DFT results

r²SCAN-D4//PBE0-D3(BJ) predicts that the gas-phase reaction SiMe(NMe2)3 + H2O → SiMe(NMe2)2(OH) + HNMe2 (remark: not checked against measurements; the barrier from the reactants' complex may be much higher) has an apparent enthalpy barrier of the single step at 298 K, relative to infinitely separated reactants of 80.4 kJ/mol.

CCSD(T)//PBE0-D3(BJ) predicts that the gas-phase reaction SiF3(NEt2) → SiHF3 + EtN=CHMe (remark: not checked against measurements) has a ΔH‡_298K for a single step of 304.7 kJ/mol.

r²SCAN-D4//PBE0-D3(BJ) predicts that the gas-phase reaction SiEt4 + HF → SiEt3F + C2H6 (remark: not checked against measurements; the barrier from the reactants' complex may be much higher) has an apparent enthalpy barrier of the single step at 298 K, relative to infinitely separated reactants of 127.4 kJ/mol.

PW6B95-D3(BJ)//ωB97X-D3(BJ) predicts that the gas-phase reaction Ru(EtCp)(dmpd) + Si(NH2)4 → Ru(NHSi(NH2)3)(dmpd) + EtCpH (second reactant: a molecular model of an amino group; surface modeled: silicon nitride; EtCpH: 1-ethylcyclopentadiene, dmpd: 2,4-dimethylpentadienyl) (remark: not checked against measurements; the saddle lies below the separated products; another of the model's groups binds in the highest saddle, which may lie too low) has an activation enthalpy at 298 K relative to the separated reactants on the singlet surface of 156.1 kJ/mol.

r²SCAN-D4//PBE0-D3(BJ) gives the gas-phase reaction HfCl3(NEt2) → HfCl3(NHEt) + C2H4 (remark: not checked against measurements) a ΔH‡_298K for a single step of 306.6 kJ/mol.

r²SCAN-D4//PBE0-D3(BJ) predicts that the gas-phase reaction SiEt4 + NH3 → SiEt3(NH2) + C2H6 (remark: not checked against measurements; the barrier from the reactants' complex may be much higher) has an apparent enthalpy barrier of the single step at 298 K, relative to infinitely separated reactants of 210.9 kJ/mol.

PBE0-D3(BJ)//ωB97X-D3(BJ) predicts that the gas-phase protolysis NbCl5 + HI → NbCl4I + HCl (remark: the same calculation in ωB97M-V missed its lab check on activation energies) has an activation enthalpy at 298 K relative to the separated reactants on the singlet surface of 14.3 kJ/mol.

r²SCAN-D4//PBE0-D3(BJ) gives the gas-phase reaction AlEtCl2 → AlHCl2 + C2H4 (remark: the same calculation in ωB97M-V missed its lab check) a ΔH‡_298K for a single step of 137.6 kJ/mol.

PBE0-D3(BJ)//ωB97X-D3(BJ) predicts that the gas-phase reaction SiCl(CH3)3 + SiH3NHSiH3 → Si(CH3)3(N(SiH3)2) + HCl (second reactant: a molecular model of an imide bridge; surface modeled: silicon nitride) (remark: not checked against measurements) has an activation enthalpy at 298 K relative to the separated reactants on the singlet surface of 114.3 kJ/mol.

CCSD(T)//ωB97X-D3(BJ) gives the gas-phase oxygen transfer MoCl4 + N2O → MoOCl4 + N2 (remark: the same calculation in ωB97M-V missed its lab check on activation energies; a large T1 diagnostic; its basis overbinds saddles with such heavy atoms, so the barrier is probably too low) a transition-state enthalpy relative to the separated reactants at 298 K for the triplet pathway of 134.6 kJ/mol.

PBE0-D3(BJ) gives the gas-phase reaction Ti(MeCp)(OtBu)3 → Ti(MeCp)(OH)(OtBu)2 + Me2C=CH2 (remark: not checked against measurements) a ΔH‡_298K for a single step of 226.5 kJ/mol and an entropy change from reactants to transition state at 298 K and 1 bar, one step of 6 J/(mol K).

PW6B95-D3(BJ)//ωB97X-D3(BJ) gives the gas-phase silylation SiH2Cl2 + Si2H6 → SiH3SiHCl2 + SiH4 (remark: not checked against measurements) an activation enthalpy at 298 K relative to the separated reactants on the singlet surface of 227.9 kJ/mol.